Computed values

[HSE06 + a hydrogenic model with r²SCAN's band mass] zinc-blende carborundum, scandium-on-carbon substitution (remark: less sure for a partly filled d or f shell; not checked against measurements): (+/0) CTL above the VBM = 2.19 eV, (+/0) CTL below the CBM = 0.04 eV
[optB88-vdW//rev-vdW-DF2] Cu(dmap)2 adsorbed on Al-terminated θ-CuAl2(001), dmap: 1-dimethylamino-2-propoxide (remark: the same calculation in rev-vdW-DF2 missed its lab check on binding energies): adsorption free energy in the harmonic approximation at 200 °C and 10 Pa = -3.31 eV, adsorption free energy in the harmonic approximation at 300 °C and 10 Pa = -3.00 eV, adsorption free energy in the harmonic approximation at 400 °C and 10 Pa = -2.70 eV
[rev-vdW-DF2] Pd3B (Pnma): maximum phonon frequency without LO-TO splitting = 532 cm-1, ZPE = 0.039 eV atom⁻¹, vibrational entropy S_vib(298 K), per mol f.u. = 122.4 J/(mol K)
[LAK on r²SCAN geometries] amorphous InGaZnO4 with a low mass density of 5.24 g cm⁻³, H atom (neighbours Ga at 1.57 Å (which has 3 O); nearest O at 2.75 and 2.81 Å) at an O vacancy holding one H (charge 0; as H on metal; the missing O was bonded to 2 Ga and 2 Zn; nearest metals Ga at 1.7 Å, Zn at 2.5 Å, Ga at 2.9 Å, In at 3.3 Å and Zn at 3.5 Å) (remark: a learned potential made the glass; this form is never the stable one in HSE06): s-orbital spin population in the atom's PAW sphere = 0.005 electrons
[r²SCAN molecular dynamics] slab of Si(100)-(2×1) with the dimer atoms capped by one OH each along one side of the row and one H each along the other, and 3.4 OH per nm² subsequently exchanged for Cl, recoil ejection of SiCl from the surface, kick along the outward normal to the group SiCl as a whole, which has 3 Si-Si bonds to the surface and whose Si lies 1.95 Å below the highest atom, 1.18 nm² cell at 0 K, one trajectory after a recoil of 10.19 eV: magnetic moment enclosed by the atom-centred spheres of the SiCl at a simulation time of 9.44 fs = 0.00 Bohr magnetons, magnetic moment enclosed by the atom-centred spheres of the SiCl at a simulation time of 19.54 fs = 0.00 Bohr magnetons, magnetic moment enclosed by the atom-centred spheres of the SiCl at a simulation time of 32.53 fs = 0.00 Bohr magnetons, magnetic moment enclosed by the atom-centred spheres of the SiCl at a simulation time of 47.57 fs = 0.00 Bohr magnetons, magnetic moment enclosed by the atom-centred spheres of the SiCl at a simulation time of 65.17 fs = 0.00 Bohr magnetons, magnetic moment enclosed by the atom-centred spheres of the SiCl at a simulation time of 84.97 fs = 0.00 Bohr magnetons
[HSE06 on r²SCAN geometries] amorphous InZnO_x (In/Zn = 1/3), O atom (bonded to 1 In and 3 Zn at 1.97 to 2.16 Å) (the lower in coupling of 2 such), defect-free, quenched sample 3 (remark: such values missed their lab check; a learned potential made the glass): oxygen-17 quadrupolar coupling C_Q = -2.53 MHz
[ωB97M-V//ωB97X-D3(BJ)] gas-phase ion-pair formation e⁻ + ZrCpBr3 → ZrCpBr2⁺ + Br⁻ + e⁻ (remark: not checked against measurements): thermochemical reaction threshold ΔE(0 K) = 7.58 eV
[scalar-relativistic LDA] Cl–Au pair (neutral atoms, isolated), lowest electronic state found, head-on collision, by centre-of-mass energy (remark: not checked against measurements): distance of closest approach at 1000 eV = 0.608 Å, distance of closest approach at 3000 eV = 0.4275 Å
[r²SCAN+rVV10] Si0.5Ge0.5(100) with each Si–Ge dimer capped by OH at Si and H at Ge, alternating sides along the row, etch step (*Ge)2(*GeH)Si(OH) + HF(g) + HF(g) → (*Ge)2(*GeH)SiF + HF(g) + H2O(g) (HF replacing OH, with a second HF as the proton's relay), at the Si that starts bonded to O at 1.66, Ge at 2.39, Ge at 2.39 and Ge at 2.46 Å, whose 1.66 Å bond breaks, 1.22 nm² cell (remark: its k-points omit Γ, so the gap may be too wide; one random arrangement of the alloy): vacuum-referenced highest occupied eigenvalue of the slab prior to the step = -4.73 eV, vacuum-aligned LUMO level of the starting slab = -3.24 eV, position of the slab's highest occupied electronic level after the step and loss of any gaseous product (vacuum level set to zero) = -4.94 eV
[transition-state theory on rev-vdW-DF2//r²SCAN+rVV10 (no better than guessing on published processes)] bare Mo(110) vs. a-Al2O3 (7.2 OH/nm²), initial uptake of trimethylgallium with no inhibitor, precursor at 10 Pa (remark: this method missed its lab check on sticking probabilities; first steps on ideal surfaces, not a film's selectivity; one patch of a glass that a learned potential made; the slab has a lower form; this approach missed its lab check on selectivity; uptake on Mo(110) may be too high): log10 of the uptake rate ratio of Mo(110) to Al2O3 at 150 °C = 0.0, log10 of the uptake rate ratio of Mo(110) to Al2O3 at 250 °C = 0.0, log10 of the uptake rate ratio of Mo(110) to Al2O3 at 350 °C = 0.3
[r²SCAN+rVV10//rev-vdW-DF2] dissociation of Al(CH3CH(CH2)CH3)3Cl* into Al(CH3CH(CH2)CH3)2Cl* and CH3CH(CH2)CH3* on Al/Ni-terminated NiAl(110) (remark: this method puts whole depositions too far uphill): reaction energy with each species adsorbed separately = -0.67 eV
[DD-PBE0 on HSE06 geometries] α-germanium, germanium vacancy, at the measured lattice, charge -2, spin 1, about C3v symmetry, nucleus: Ge with 4 Ge at 2.45 to 2.47 Å, 4.27 Å from the atom with the most spin, mean of 6 alike (remark: the ground state is unsure; probably depends on the cell's size; sensitive to the k-mesh; the isotropic part lacks core polarization): isotropic ⁷³Ge hyperfine constant = -2.90 MHz, ⁷³Ge anisotropic hf coupling A_aniso (A∥ = A_iso + 2A_aniso) = -0.99 MHz
[r²SCAN] S substituting for Mo at the coincidence interface of tetragonal MoSi2(110) with Ti(0001), substituting for Mo 0.6 Å from the interface plane, towards the Ti, one solute atom per 0.71 nm², matched at 4:9 surface cells, rotated by 0.1°, Ti strained by 2.8% and 2.5% (remark: not checked against measurements; an idealized interface, with no sites tried inside the Ti; the solute relaxes over 1 Å off that site): solute binding energy relative to a substitutional site in bulk MoSi2, negative if bound = -3.67 eV
[optB88-vdW//r²SCAN+rVV10] bare (100) face of TiN, reaction Ru(EtCp)(dmpd) → Ru(EtCp)* + dmpd* (Ru(EtCp)(dmpd) = (2,4-dimethylpentadienyl)(ethylcyclopentadienyl)ruthenium) at a full inhibitor layer of acetylacetone (enol) (bound by Hacac → C5H7O2* + ½ H2; 3.4 per nm²), 1.78 nm² cell (remark: not checked against measurements; a surface atom is drawn up, over an unknown barrier; from a constrained structure, not a true saddle; its electronic state is in doubt): apparent activation energy relative to the separated reactants = 6.17 eV, ETS − EIS, with the adsorbed state as initial state (IS) = 6.92 eV, TS energy on the inhibited surface relative to that on the uninhibited surface, each at its best site = 6.18 eV
[HSE] an interstitial O2 molecule in amorphous In-Ga-Zn oxide (In:Ga:Zn = 1:4:1), at a site beside a void where it rests at charge 0 as a triplet O2 molecule, with O bonded to no metal, and O bonded to no metal (remark: a learned potential made the glass; not checked against measurements, and a related check on crystals missed; one site in one model): defect correlation energy U_eff = 0.30 eV
[scalar-relativistic PBE0] an isolated pair of neutral Ag and Ta atoms, lowest electronic state found, relative to the separate atoms (remark: not checked against measurements; lacks spin-orbit coupling, which matters here): interaction energy ΔE_int at 1.8 Å = 6.114 eV, interaction energy ΔE_int at 2 Å = 1.761 eV, interaction energy ΔE_int at 2.2 Å = -0.262 eV, interaction energy ΔE_int at 2.4 Å = -1.132 eV
[r²SCAN] β-trisilicon tetranitride (P63/m), complex of oxygen in an interstitial position and hydrogen in an interstitial position, net spin 1 μB at charge 0 and 0 μB at charge -1, in a metastable form at charge 0 (remark: one charge is never the lowest (negative U); such energies were too low in their lab check): vertical emission energy for radiative electron capture at charge state 0 = 3.13 eV, vertical photoionization energy for hole emission from charge state 0 = 1.86 eV
[RPBE//r²SCAN+rVV10] single-silanol-terminated (101) surface of α-cristobalite SiO2 with a hydroxyl density of 4.9 nm⁻², etch step (*O)2HfF2 + H2O(g) → (*O)HfF2(OH) + *OH (H2O breaking the Hf-O back bond; once the site has reacted with 1 HF; Hf in place of the reacting Si atom; the site also has a dative bond to *OH), 1.63 nm² cell (remark: r2SCAN+rVV10 missed its lab check on barriers): E(TS) − E(adsorbed reactants) = 0.92 eV, ETS (relative to separated reactants) = 0.47 eV, ΔE‡_rev (from an intermediate) = 0.03 eV
[PBE0-D3(BJ)] gas-phase reaction MoBr4 + SiH4 → MoHBr3 + SiH3Br (remark: not checked against measurements; oxidative addition wasn't searched): one-step barrier height in enthalpy at 298 K with respect to the free reactants = 82.7 kJ mol⁻¹, entropy of activation at 298 K and 1 bar (elementary step, from separated reactants) = -131 J/(mol K)
[r²SCAN+rVV10] amorphous silicon nitride with 20 at.% incorporated H (SiN:H, simulated as Si44N62H26), reaction Si-N + HF → Si-F + H-N of one molecule with one Si-N bond, at one 1.79 Å bond picked for a low transition state, with the attacked Si bonded to 1 H and 3 N, and the leaving N to 1 H and 2 Si at angles of 109° and 136° to the bond (remark: this method missed its lab check on reaction energies; the glass is a bond-switching model; the molecule falls apart with no barrier): ΔrG at 25 °C and gas partial pressures of 1 bar each = -1.24 eV, ΔrG at 400 °C and gas partial pressures of 1 bar each = -0.67 eV, ΔrG at 900 °C and gas partial pressures of 1 bar each = 0.08 eV
[r²SCAN] amorphous In-Ga-Zn oxide (In:Ga:Zn = 2:3:1), Ga atom (bonded to 5 O; 2.69 Å from the defect) at interstitial H (charge -1; as H on metal; nearest metals Zn at 1.6 Å, Ga at 2.6 Å, Ga at 2.7 Å, Ga at 3.1 Å and Ga at 3.1 Å) (remark: such values missed their lab check; a learned potential made the glass; usually not the lowest form at this charge): C_Q(⁷¹Ga) = -17.4 MHz, asymmetry parameter η of the electric field gradient tensor = 0.46
[optB88-vdW//rev-vdW-DF2] bond scission of adsorbed SiH3SiHSiH3 that gives SiH3SiH* and SiH3* on Si-terminated C54-type TiSi2(111) (remark: not checked against measurements): reaction energy with each species adsorbed separately = -0.05 eV
[a mean-field microkinetic model on r²SCAN+rVV10//rev-vdW-DF2 (worse than guessing on published processes)] thermal ALD cycle Mo(C6H6)2 / purge / H2O / purge for Mo on Mo(321), doses: 10 Pa for 2 s then 100 Pa for 10 s, with 5 s purges (remark: this model missed its lab check; every site acts as a step edge in the model; the precursor already loosens a ligand as it lands; the model has no sink for the precursor's carbon, so any that stays limits growth; saturation is unsure, as dense layers rebuild the surface; self-limited growth, with solid MoO2 favoured): net Mo atom uptake per ALD cycle at 300 °C = 0.80 atoms/nm²
[LAK with a full core hole on r²SCAN geometries] amorphous InGaZnO_x (In/Ga/Zn molar ratio 2/1/1), O atom (neighbours Ga at 1.90 Å (which has 6 O), Zn at 2.02 Å (4 O), In at 2.12 Å (5 O), In at 2.29 Å (6 O)), defect-free, quenched sample 3, 1 eV broadening, energy scale calibrated to ZnO's measured peak (remark: not checked against measurements; a learned potential made the glass): O K-edge absorption cross section at the 1st of 2 peaks = 1.19 Mb, O K-edge absorption cross section at the 2nd of 2 peaks = 0.69 Mb
[r²SCAN+rVV10] initially bare Al(110), after adsorbing 8.9 Cl per nm², reaction 1/2 Cl2(g) → Cl(surface), 0.90 nm² cell (remark: this method missed its lab check; a rebuilt layer, which a real surface needn't reach): average reaction energy from zero to this coverage = -2.47 eV, mean differential reaction energy over the coverage step from 6.7 per nm² to this coverage = -2.41 eV
[PBE0-D3(BJ)//ωB97X-D3(BJ)] gas-phase dissociative ionization e⁻ + BMe2(NEt2) → BMe2 + NEt2⁺ (rearranged) + 2 e⁻ (remark: not checked against measurements): thermochemical reaction threshold ΔE(0 K) = 10.23 eV
[r²SCAN ΔSCF on HSE06 geometries] SiO2 on the (0001) and (000-1) surfaces of 4H-SiC, Si atom (bonded to 4 C at 1.78 to 1.89 Å; 2.6 Å from the defect's centre; 3.6 Å into the 4H-SiC from the interface at the C face (000-1) of 4H-SiC) at interstitial C (charge 0; spin moment 2 μB; 6.1 Å into the 4H-SiC from the interface at the C face (000-1) of 4H-SiC) in a stack (remark: atoms' shifts narrowly missed their lab check; one small model of the interface; the mean of any spin-split line; the frozen core made Si's shifts 12% too large in test molecules): ΔEB(Si 2p) relative to the same atom in the defect-free system = -0.46 eV
[LDA] ZrO2 with the monoclinic P21/c structure, Al acceptors on 6.25% of the cation sublattice, O-site vacancies (1.56%) providing charge compensation, stress-free, one quasi-random Zr30Al2O63 cell (remark: not checked against measurements): shortest pseudocubic lattice parameter = 5.084 Å, intermediate edge length of the pseudocubic cell = 5.136 Å, longest pseudocubic lattice parameter = 5.245 Å
[B3LYP-D4/C-PCM with 12 explicit outer waters] aqueous-phase [CrO2F2(H2O)], trigonal bipyramidal, singlet: mean length of the Cr–F bonds = 1.764 Å, Cr–oxo bond length (avg.) = 1.555 Å, average Cr–OH₂ bond length = 2.240 Å, number of hydrogen bonds donated to outer-sphere water molecules = 1, number of H-bonds accepted from outer-shell waters = 1
[RPBE//r²SCAN+rVV10] H-covered GaN(0001)-2×2 with N adatoms, neutral C atom on N's site, 1.05 nm² cell (remark: r2SCAN+rVV10 missed its lab check; includes a rearrangement of the surface; the polar slab has an unscreened field): segregation energy from the sixth atomic layer to an adatom's place (negative if favourable) = -0.65 eV
[PBEsol on HSE06 geometries] HfSiO4 (I41/amd), N on O's site next to a vacancy of O, charge +2, spin 1/2, about Cs symmetry, nucleus: O with 1 Si at 1.63 Å and 2 Hf at 2.12 to 2.30 Å, 2.71 Å from the atom with the most spin, mean of 2 alike: a_iso(¹⁷O) = -11.1 MHz, anisotropic part b of the ¹⁷O hyperfine interaction (A∥ = a_iso + 2b) = -6.88 MHz, net unpaired spin inside the atomic Voronoi polyhedron = 0.042 electrons
[transition-state theory on optB88-vdW//r²SCAN+rVV10] bare W(110) surface, HfCl4 adsorbed on a full inhibitor layer of benzotriazole (bound by benzotriazole → C6H5N3*; 2.0 per nm²), less one molecule per cell,, 1.48 nm² cell, gas at 10 Pa (remark: not checked against measurements; with estimated vibrations): log₁₀ of the equilibrium fractional surface coverage of the undissociated molecule at 250 °C, reactions excluded = 0.0